Simulation summary

compound  symmetry  case  theory  remark  ΔE relative to the P-3m1 ordered structure (0% unlike pairs) [meV/atom]
Ga2TeS  P-3m1  P-3m1 order with 17% unlike pairs  B3PW91  doubtful: it includes the strain energy of another functional's geometry  0.202